First-principles data

Within r²SCAN, a sheet of WMoS4 is found to have an ionisation energy of 6.02 eV.